DFT results

tetragonal Fe3Co9Si4 (No. 139) was studied in r²SCAN, where its ΔEf equals -0.4 eV per atom.
Within r²SCAN, K3BaNb4O12 (Im-3m) is found to have a ΔEf of -2.9 eV per atom.
rhombohedral bismuth mononitride (No. 160) was studied in r²SCAN, where its ΔEf equals 0.7 eV per atom.
ilmenite-type magnesium metasilicate was studied in HSE06, where its ΔEf equals -2.8 eV per atom. In the lab, it shows a formation enthalpy of -1509 kJ/mol (akimotoite, 298 K).
Within r2SCAN+rVV10, monoclinic Rb2SnSiTe4 (No. 14) is found to have a ΔEf of -0.7 eV per atom.
Ni3V2O8 (Cmce) was studied in r2SCAN+U, where its ΔEf equals -1.9 eV per atom.
rhombohedral Tb2PS (No. 166) was studied in r²SCAN, where its ΔEf equals -2.2 eV per atom.
cubic Hf4C3N (No. 221) was studied in r²SCAN, where its ΔEf equals -1.3 eV per atom.
CoNi5H3 (P31m) was studied in r²SCAN, where its ΔEf equals 0.0 eV per atom.
Within r²SCAN, rhombohedral Zr2BSe (No. 166) is found to have a ΔEf of -1.2 eV per atom.
Within r²SCAN, cubic ScHfCo4 (No. 216) (spin-paired calculation) is found to have a ΔEf of -0.2 eV per atom.
Within r²SCAN, hexagonal Ta3SbS6 (No. 189) is found to have a ΔEf of -1.0 eV per atom.